First-principles data

We ran PBEsol on antiperovskite Sc3InN [Pm-3m] (+1.5% uniaxial strain along [001], other dimensions held) and found that its electronic density of states near the Fermi level (within about 0.2 eV) is 0.474 states/eV per atom, its strain energy E$_s$ is 2.553 meV atom⁻¹ and its uniaxial stress σ (positive in tension) is 3.275 GPa.

When CaY2O4 [Fd-3m] is calculated with r²SCAN, the bulk elastic modulus is 121 GPa.

We ran LDA+U on C1 Gd2 N2 O2 [P$\bar{3}$m1, #164] and found that its magnetic moment is 2.00 Bohr magnetons per atom.

When C6H4F4Br2P2 [P-1] is calculated with r2SCAN+D3(BJ), the electron band mass is 2.63 mₑ.

We ran rVV10 on H4 O2 S1 Se1 Si2 [Pc, #7] and found that its average volume per atom is 14.8 Å³/atom.

We ran r²SCAN on Au3 Pd4 [I4/mmm, #139] and found that its electronic density of states near the Fermi level (within about 0.2 eV) is 0.969 states/eV per atom.

When C$_{18}$H$_{12}$N$_4$ [P$\bar{1}$, #2] (at 1 GPa) is calculated with HSE06+D3(BJ), the calculated minimum direct band gap is 2.066 eV.

When Mo1 Nb2 S2 Se4 [P3m1, #156] (+1.2% uniaxial strain along [11-20]) is calculated with rev-vdW-DF2, the mean lateral strain ε$_{lat}$ is -0.277 %.

We ran optPBE-vdW on ZnN6 [C2] (-2% biaxial strain in the (001) plane) (remark: doubtful) and found that its electron band mass is 1.63 mₑ.

We ran PBEsol on Al4 Co1 Fe1 Ir4 Ni2 Zr4 [I$\bar{4}$2m, #121] (+4.5% biaxial strain in the (001) plane) and found that its magnetic moment is 0.09 Bohr magnetons per atom.

When In1 Po2 Y1 [R$\bar{3}$m, #166] is calculated with PBEsol (remark: without LO-TO splitting), the highest-frequency Γ mode without LO–TO splitting is 165 cm^-1.

We ran HSE06@PBE on In2AlN3 [Cm] and found that its calculated band gap is 1.58 eV.